*SiI3N(C(CH3)(NCH3))(CH3) → *SiI2N(C(CH3)(NCH3))(CH3) + *I on CoSi2(110) (Co/Si-term.)
functional: harmonic transition-state theory on r2SCAN+rVV10//rev-vdW-DF2
remark: the same calculation in rev-vdW-DF2 missed its lab check on barriers; a lower, chelated state may have been missed; the saddle has no imaginary mode on a rigid slab; DFT didn't follow the whole path
log10 of the forward rate constant in s⁻¹ (200 °C): 12.2
log10 of the forward rate constant in s⁻¹ (300 °C): 12.2
log10 of the forward rate constant in s⁻¹ (400 °C): 12.2

surface reaction RuCl* → Ru* + Cl* on the Al/Ru-terminated RuAl(110) surface
functional: harmonic transition-state theory on optB88-vdW//rev-vdW-DF2
remark: the same calculation in rev-vdW-DF2 missed its lab check on barriers
log10 of the forward rate constant in s⁻¹ (200 °C): 6.6
log10 of the forward rate constant in s⁻¹ (300 °C): 7.6
log10 of the forward rate constant in s⁻¹ (400 °C): 8.3
log10 of the backward rate constant in s⁻¹ (300 °C, per site at unit coverages): 10.5

the reaction Ni(iPr-dad)* → Ni(CH3CH(CH2)NCHCHNCH(CH3)CH3)* + H* on Al-terminated NiAl(100), iPr-dad: 1,4-diisopropyl-1,4-diazabutadiene
functional: harmonic transition-state theory on optB88-vdW//rev-vdW-DF2
remark: the same calculation in rev-vdW-DF2 missed its lab check on barriers
log10 of the forward rate constant in s⁻¹ (200 °C): 0.4
log10 of the forward rate constant in s⁻¹ (300 °C): 2.5
log10 of the forward rate constant in s⁻¹ (400 °C): 4.0
log10 of the backward rate constant in s⁻¹ (300 °C, per site at unit coverages): -5.0

the reaction Ir(cyclo[C(CHCH3)CHCHCHCH])(cod)* → Ir(cod)* + cyclo[C(CHCH3)CHCHCHCH]* on Ir(211), cod: 1,5-cyclooctadiene
functional: harmonic transition-state theory on r2SCAN+rVV10//rev-vdW-DF2
remark: the same calculation in rev-vdW-DF2 missed its lab check on barriers; an adsorbate's ring lies on the surface, and has nearly left its metal
log10 of the forward rate constant in s⁻¹ (200 °C): 7.2
log10 of the forward rate constant in s⁻¹ (300 °C): 8.2
log10 of the forward rate constant in s⁻¹ (400 °C): 8.9

bond cleavage in SiH2I2* giving SiHI2* + H* on Si-terminated C54-TiSi2(111) after preadsorption of 5.9 I atoms nm⁻², slab cell with a surface area of 1.36 nm²
functional: harmonic transition-state theory on RPBE//rev-vdW-DF2
remark: the layer has a lower arrangement that the search missed; the surface itself rearranges; only an estimate, as no saddle converged; the reactant is unbound in this method, so this means little
log10 of the forward rate constant in s⁻¹ (200 °C): -7.2
log10 of the forward rate constant in s⁻¹ (300 °C): -3.9
log10 of the forward rate constant in s⁻¹ (400 °C): -1.5

reaction Rh(acac)(cod)* → Rh(cod)* + acac* on Rh(100), acac: acetylacetonate, cod: 1,5-cyclooctadiene
functional: harmonic transition-state theory on rev-vdW-DF2
remark: this method missed its lab check on barriers
log10 of the forward rate constant in s⁻¹ (200 °C): 7.5
log10 of the forward rate constant in s⁻¹ (300 °C): 8.6
log10 of the forward rate constant in s⁻¹ (400 °C): 9.3
log10 of the backward rate constant in s⁻¹ (300 °C, per site at unit coverages): 5.3
log10 of the reaction probability per collision from the gas (300 °C): 0.0

reaction Mo(CH2CHCH2)Cp(CO)2* → Mo(cyclo[CCHCHCHCH])(CH2CHCH2)(CO)2* + H* on Mo(110) precovered with 4.6 O per nm², slab cell with a surface area of 1.75 nm²
functional: harmonic transition-state theory on RPBE//rev-vdW-DF2
remark: the barrier may be too high, as the path starts above the reactants' lowest state; may be too fast, as any rise to the separated fragments isn't counted
log10 of the forward rate constant in s⁻¹ (200 °C): -6.8
log10 of the forward rate constant in s⁻¹ (300 °C): -3.4
log10 of the forward rate constant in s⁻¹ (400 °C): -1.1

iodine loss from adsorbed SiF2I2 (SiF2I2* → SiF2I* + I*) on the Mo/Si-terminated (110) slab of tetragonal MoSi2
functional: harmonic transition-state theory on r2SCAN+rVV10//rev-vdW-DF2
remark: the same calculation in rev-vdW-DF2 missed its lab check on barriers
log10 of the forward rate constant in s⁻¹ (200 °C): 11.7
log10 of the forward rate constant in s⁻¹ (300 °C): 11.8
log10 of the forward rate constant in s⁻¹ (400 °C): 11.9
log10 of the backward rate constant in s⁻¹ (300 °C, per site at unit coverages): 2.6
log10 of the reaction probability per collision from the gas (300 °C): 0.0

reaction Al(N(CH3)2)(EtCp)* → Al(EtCp)* + N(CH3)2* on Al-terminated Ni2Al3(10-11)
functional: harmonic transition-state theory on r2SCAN+rVV10//rev-vdW-DF2
remark: the same calculation in rev-vdW-DF2 missed its lab check on barriers
log10 of the forward rate constant in s⁻¹ (200 °C): 5.1
log10 of the forward rate constant in s⁻¹ (300 °C): 6.5
log10 of the forward rate constant in s⁻¹ (400 °C): 7.5
log10 of the backward rate constant in s⁻¹ (300 °C, per site at unit coverages): 5.7

SiCl2F2(ads) → SiClF2(ads) + Cl(ads) on NiSi(010) (Ni/Si termination, b < a < c)
functional: harmonic transition-state theory on r2SCAN+rVV10//rev-vdW-DF2
remark: the same calculation in rev-vdW-DF2 missed its lab check on barriers
log10 of the forward rate constant in s⁻¹ (200 °C): 7.6
log10 of the forward rate constant in s⁻¹ (300 °C): 8.4
log10 of the forward rate constant in s⁻¹ (400 °C): 9.0
log10 of the backward rate constant in s⁻¹ (300 °C, per site at unit coverages): -2.4
log10 of the reaction probability per collision from the gas (300 °C): -4.6

HCOOH(ads) → COOH(ads) + H(ads) on Ru(0001) with 1.3 nm⁻² of preadsorbed hexafluoroacetylacetonate, 1.59 nm² cell, hfac: hexafluoroacetylacetonate
functional: harmonic transition-state theory on optB88-vdW//rev-vdW-DF2
remark: the same calculation in rev-vdW-DF2 missed its lab check on clean surfaces' barriers; an adsorbed state may be short-lived
log10 of the forward rate constant in s⁻¹ (200 °C): 8.0
log10 of the forward rate constant in s⁻¹ (300 °C): 8.8
log10 of the forward rate constant in s⁻¹ (400 °C): 9.3

OH* dissociation step to H* + O* on RhAl(110), Al/Rh termination, 8.9 O per nm² precoverage, slab cell with a surface area of 1.01 nm²
functional: harmonic transition-state theory on rev-vdW-DF2
remark: this method missed its lab check on clean surfaces' barriers; the surface itself rearranges; the barrier may be too high, as the path starts above the reactants' lowest state; the layer rearranges into a higher form than its reference, and a lower one may exist; may include a further rebuilding of the surface
log10 of the forward rate constant in s⁻¹ (200 °C): -3.2
log10 of the forward rate constant in s⁻¹ (300 °C): -0.5
log10 of the forward rate constant in s⁻¹ (400 °C): 1.4